Calculations on the (100) surface of PdF4 (Fdd2) (11.5 Å film) with HSE06 yield an IP of 10.15 eV. Calculations on cesium incorporated on the barium sublattice in barium iridium gallium nitride (Ba2IrGaN) (P4/mmm, #123) (1 of 12 replaced) with HSE06 yield a DOS near E_F (about ±0.4 eV) of 0.505 states/eV per atom. Calculations on a neutral zirconium-on-hafnium antisite in hafnium zirconium carbide (Hf2Zr2C3) (P-1, #2) (28-atom simulation cell, with respect to the elemental phases) with PBEsol yield a formation energy E_f of 0.09 eV. Calculations on a neutral antimony-on-bromine antisite in La5Sb3Br (P63/mcm, #193) (36-atom simulation cell, with respect to the elemental phases) with HSE06 (remark: doubtful: it includes the strain energy of another functional's geometry) yield a formation energy E_f of 1.37 eV. Calculations on the (110) face of intermetallic Au6CuIn2 (P42/mnm, #136) (t_film = 12.5 Å) with AM05 yield an E_vac − E_F of 4.45 eV. Calculations on mercury incorporated on the zinc sublattice in zinc bromide (ZnBr2) (I-42d, #122) (1 of 10 replaced) with PET-OMat-S+D3(BJ) (machine-learned potential) yield a substitutional energy of 1.33 eV. Calculations on intermetallic V2Ru2Ga (Cmcm, #63) with MACE-MPA-0 (machine-learned potential) yield a V/N of 13.7 Å³/atom. Calculations on a neutral gallium vacancy defect (site 1 of 3) in intermetallic La2Rh3AuGa4 (P-4m2, #115) (30 atoms/cell) with r2SCAN yield a mean outward displacement of first-shell atoms from the defect site of -0.642 angstrom and a largest displacement of a host atom of 0.660 angstrom. Calculations on the (010) face of zirconium oxide (ZrO2) (C2/m, #12) (t_film = 10.4 Å) with r2SCAN yield a CBM depth below vacuum of 2.09 eV. Measurements on ZrO2 (phase not stated) find an electron affinity of 2.07 eV. Calculations on antimony incorporated on the tin sublattice (11-fold site) in intermetallic SrSn4 (C2/c, #15) (1 of 24 replaced) with mBEEF (remark: doubtful: it includes the strain energy of another functional's geometry) yield a substitutional energy of -0.05 eV. Calculations on Co substituting for Cu in 2H-CuAlO2 (P63/mmc) (1 in 8) with PBEsol yield a total spin moment m_s of the cell of 2 Bohr magnetons and a largest local magnetic moment (spin contribution) of 1.706 Bohr magnetons. With HSE06, we obtain for the (11-20) face of intermetallic Pt3Ni (R-3m, #166) (t_film = 4.1 Å) (remark: doubtful: it includes the strain energy of another functional's geometry) a surface energy of 2.10 J m-2. Calculations on the (100) surface of BaSrRu2O6 (I-42m) (5.6 Å film) with HSE06 (remark: doubtful: it includes the strain energy of another functional's geometry) yield a surface energy of 0.95 J m-2. With PET-OMat-S (machine-learned potential), we obtain for gallium incorporated on the silicon sublattice in akimotoite (MgSiO3) (R-3, #148) (1 of 8 replaced) a substitutional energy of 3.77 eV. With r²SCAN+D3(BJ), we obtain for a neutral platinum-on-magnesium antisite in magnesium yttrium platinum silicide (Mg3Y3PtSi2) (P-62m, #189) (27-atom simulation cell, with respect to the elemental phases) (remark: doubtful: it includes the strain energy of another functional's geometry) a formation energy E_f of -0.63 eV. With HSE06, we obtain for the (001) face of zirconium sulfide (Zr5S2) (C2/c, #15) (t_film = 12.7 Å) a calculated bandgap of 0.00 eV. With PBEsol, we obtain for magnesium hafnium zirconium nitride (MgHf3ZrN5) (Cm, #8) a V/N of 11.2 Å³/atom. Calculations on antimony incorporated on the bismuth sublattice in La4BiAs2Se (P2/m, #10) (1 of 4 replaced) with PBEsol yield a substitutional energy of -0.50 eV. With PET-OMat-S (machine-learned potential), we obtain for lithium zinc nitride (Li4ZnN2) (C2/m, #12) a V/N of 10.5 Å³/atom. With r2SCAN, we obtain for intermetallic TiTaNb (P3m1, #156) a DOS near E_F (about ±0.4 eV) of 1.355 states/eV per atom. With LDA+U, we obtain for magnesium vanadium oxide (MgVO3) (Cmcm, #63) (remark: doubtful) a calculated largest E_g near the Fermi energy of 2.488 eV. With r2SCAN, we obtain for a (001) film of MnAl2Ge (about 8 Å thick (on the ordered crystal's own axes)) a magnetic moment per atom of 0.20 μ_B/atom. With r2SCAN, we obtain for the (10-10) face of intermetallic Zr2TiAl3 (P63/mmc, #194) (t_film = 9.3 Å) a DOS near E_F (about ±0.2 eV) of 0.966 states/eV per atom. With HSE06, we obtain for tantalum vanadium oxide (TaVO5) (P4/n, #85) a photon energy at which the absorption coefficient reaches 10 μm⁻¹ of 4.615 eV, an optical reflectivity at a wavelength of 589 nm of 13.84 %, a real refractive index (589 nm) of 2.185, an extinction coefficient κ (λ = 589 nm) of 0.000, a real refractive index (193 nm) of 2.480 and an extinction coefficient κ (λ = 193 nm) of 1.397.